Computed values

bond scission in adsorbed Si2Cl6 yielding SiCl2SiCl3* + Cl* on the Si/Ti-terminated (131) plane of the C54 polymorph of TiSi2 (Miller indices for a < b < c) / RPBE//rev-vdW-DF2 (remark: the saddle is mainly another motion than the bond's breaking; the reactant is unbound in this method, so this means little) / Ea from the adsorbed reactant 0.27 eV